{"compound": "wurtz-kesterite copper zinc silicon sulfide", "method": "HSE06", "calculated bandgap energy [eV]": 3.1, "measured": "Cu2ZnSiS4 (orthorhombic, wurtzite-derived, Pmn21): band gap 3.25 eV"}
{"compound": "LiPF6 (lithium hexafluorophosphate)", "space_group": "P42/mcm", "method": "HSE06", "calculated bandgap energy [eV]": 9.8}
{"compound": "LiTl2AlF6", "space_group": "Fm-3m", "method": "HSE06", "calculated bandgap energy [eV]": 5.5}
{"compound": "NaZn(SO4)F", "space_group": "C2/c", "method": "HSE06", "calculated bandgap energy [eV]": 6.5}
{"compound": "Mn2SnS4", "space_group": "Cmmm", "method": "HSE06", "calculated bandgap energy [eV]": 1.4}
{"compound": "Na2Si3O7·H2O", "space_group": "P21/c", "method": "DD-r2SCANH", "calculated bandgap energy [eV]": 9.3}
{"compound": "LiBeMoO3", "space_group": "P63mc", "method": "r2SCAN+U", "calculated bandgap energy [eV]": 0.0}
{"compound": "KInPo2", "space_group": "I4/mcm", "method": "PBE", "calculated bandgap energy [eV]": 0.6}
{"compound": "K2AlTaS5", "space_group": "P-1", "method": "HSE06", "calculated bandgap energy [eV]": 1.6}
{"compound": "Sr3ScAlP4", "space_group": "C2", "method": "HSE06", "calculated bandgap energy [eV]": 2.2}
{"compound": "Li3NbSe4", "space_group": "P-43m", "method": "HSE06", "calculated bandgap energy [eV]": 3.1}
{"compound": "Na2TiN2", "space_group": "Ibam", "method": "HSEsol", "calculated bandgap energy [eV]": 2.9}
{"compound": "MgFeF4", "space_group": "Cmmm", "method": "r2SCAN+U", "calculated bandgap energy [eV]": 3.3}
{"compound": "Cs2NaGaP2", "space_group": "Ibam", "method": "HSE06", "calculated bandgap energy [eV]": 2.1}
{"compound": "KCuCoF7", "space_group": "P21", "method": "r2SCAN+U", "calculated bandgap energy [eV]": 1.8}
{"compound": "Co3H", "space_group": "Immm", "method": "r2SCAN", "calculated bandgap energy [eV]": 0.0}
{"compound": "KCuWS4", "space_group": "I-4", "method": "HSE06", "calculated bandgap energy [eV]": 2.3}
{"compound": "KIr2B2", "space_group": "I4/mmm", "method": "PBE", "calculated bandgap energy [eV]": 0.0}
{"compound": "AgCSO3F3 (silver triflate)", "space_group": "R3", "method": "HSE06", "calculated bandgap energy [eV]": 5.5}
{"compound": "2H-PbI2", "space_group": "P-3m1", "method": "HSE06 with spin-orbit coupling", "calculated bandgap energy [eV]": 2.0, "measured": "band gap 2.3 eV"}
{"compound": "KRe2N5", "space_group": "P31m", "system": "NM calculation", "method": "r2SCAN+rVV10", "calculated bandgap energy [eV]": 2.1}
{"compound": "Ca3B2N8", "space_group": "Cmmm", "method": "PBE", "calculated bandgap energy [eV]": 0.1}
{"compound": "PbS2O7 (lead pyrosulfate)", "space_group": "C2/c", "method": "HSE06", "calculated bandgap energy [eV]": 5.8}
{"compound": "aragonite (calcium carbonate)", "method": "HSE06", "calculated bandgap energy [eV]": 6.2}